When tetragonal chromium rhodium molybdenum oxide CrRhMoO6 (P42nm, no. 102) is calculated with r2SCAN+U, the volume per atom is 11 Å^3/atom.

We ran DFT (r2SCAN) on spinel CoRh2O4 and found that its density ρ is 7.11 g/cm^3, its decomposition energy ΔE_d (compound minus competing phases) is 14 meV per atom and its cohesive energy is 4.86 eV atom⁻¹.

When rhombohedral C12 N1 Si13 (R3, no. 146) is calculated with r2SCAN, for the best-conducting or the mean polarisation, the lowest plasmon energy (best-conducting or mean polarization) is 1.34 eV.

We ran DFT (r2SCAN) on HfTa2Sb (Cmcm) (no spin) and found that its volume per atom is 20 Å^3/atom.